First-principles data

In2(C2O4)(SeO3)2·4H2O (P-1, No. 2) was studied in r2SCAN+rVV10, where its formation enthalpy equals -1.2 eV per atom.
Within r2SCAN meta-GGA, Na2Ca3Ta2O9 (R32, No. 155) is found to have a Na-site Vzz of 0.30 ×10²¹ V/m², a η of the EFG at Na of 0.00, a magnitude of the Na quadrupole coupling constant of 0.748 MHz, a position of the highest-frequency peak in the sodium NQR spectrum of 0.374 MHz, a Ta-site Vzz of -24.3 ×10²¹ V/m² and a η of the EFG at Ta of 0.00.